{"formula": "RbClO3", "sg": "R3m", "xc": "r2SCAN+rVV10", "formation energy from the elements [eV/atom]": -0.88, "observed": "formation enthalpy = -0.8134 eV/atom (298 K)"}